Calculated properties

According to r2SCAN meta-GGA, Mn5Al8 (space group No. 87) has a net spin moment of 1.07 μB per atom.
At the r2SCAN meta-GGA level, the (10-11) surface of CoAl7O12 (space group R-3) (no spin) shows an ionization potential of 5.82 eV.
At the r2SCAN meta-GGA level, Tc3NiPd2 (space group No. 59) shows a G of 103 GPa and a Young's modulus of elasticity of 273 GPa.
At the r2SCAN meta-GGA level, K2Cu3Ni6O18 (space group No. 63) (remark: the magnetic order is undecided) shows a largest local moment of 0.98 Bohr magnetons, a magnetic polarization J of 0.00 T and a min(E_non-FM) − E_FM of -5 meV per magnetic atom.
At the r2SCAN+rVV10 level, LaIr (space group No. 63) shows an average volume per atom of 23.6 Å³ per atom.
At the r2SCAN meta-GGA level, KHf2Ta6C4Se8 (space group No. 164) shows a net spin moment of 0.00 μB per atom.
At the r2SCAN+rVV10 level, CeThO4(112) (space group No. 141) shows a surface energy per unit area of 1.11 J/m2.
According to r2SCAN+rVV10, Li2Pb2TeSe2 (space group No. 166) has a bulk modulus B of 44 GPa.